HfV3Si8 (space group Amm2), -0.75% uniaxial strain along [001] / rSCAN / volume: 13.8 Å³/atom
ReSSe (space group P-3m1), -1% biaxial strain in the (0001) plane / PBE+D3(BJ) / strain normal to the (0001) plane: 0.982 %
Ru3Pt (space group Imm2) / r2SCAN / computed band gap: 0.00 eV
Cd3Zn3S4Se2 (space group P3m1) / PET-MAD-S 1.6 (machine-learned potential) / elastic constant C44: 17.71 GPa
lithium magnesium borate (space group C2/c) / MACE-MPA-0 (machine-learned potential) / lowest optical phonon at the zone centre (negative if imaginary): -107.9 cm⁻¹
Sr3Ti2SnO9 (space group P4/mmm), (001) biaxial strain, ε = +4.5% / PBE / mean electron effective mass: 0.72 m_e
ScB5N6 (space group P3m1) / PBE+D3(BJ) (remark: doubtful) / density of states within about 0.4 eV of the Fermi level: 0.104 states/eV per atom
ZrSeTe, sheet / LDA / electron affinity: 5.62 eV
NbSTe (space group P63mc) / PBE+D3(BJ) / density: 6.307 g/cm³ / mean distance to the nearest neighbour: 2.573 Å / lattice constant a: 3.462 Å / lattice constant c: 12.81 Å / mean distance from the Nb site to its 6 nearest neighbours: 2.631 Å
alpha-germanium(IV) nitride, biaxially strained by +4.5% in the (0001) plane, cell otherwise fixed / PBE / mean electron effective mass: 0.20 m_e
Sc5GaN6 (space group P-3m1) / r2SCAN / elastic constant C13: 95.36 GPa / elastic constant C33: 451.8 GPa / elastic constant C44: 124.8 GPa / Poisson's ratio (Hill average): 0.233 / longitudinal speed of sound in a polycrystal: 9.216 km/s / transverse speed of sound in a polycrystal: 5.439 km/s
TiMoSi (space group F-43m) / PBEsol / computed band gap: 0.00 eV